At the r²SCAN level, rubidium tetrafluoroaurate (I4/mcm) shows a Rb RMS displacement per axis at 298 K of 0.160 angstrom, an Au RMS displacement per axis at 298 K of 0.144 angstrom and a F RMS displacement per axis at 298 K of 0.232 angstrom.
According to r²SCAN + spin-orbit coupling, LuAuGe (P63mc) (remark: The undoped crystal's own electrons and holes change the coefficient by 10 μV/K or more up to 10²⁰ per cm³ at 300 K, up to 10²⁰ at 600 K and up to 10²⁰ at 900 K, and the second set's often at heavier doping and lower temperature too. Those values, of which some even have their sign reversed, hang on the overlap, and on giving electrons and holes the same relaxation time. r2SCAN can close a real gap) has an intrinsic conductivity normalised by the relaxation time τ at room temperature of 31 ×10¹⁸ per Ω m s, an intrinsic conductivity normalised by the relaxation time τ at 600 K of 35 ×10¹⁸ per Ω m s and an intrinsic conductivity normalised by the relaxation time τ at 900 K of 41 ×10¹⁸ per Ω m s.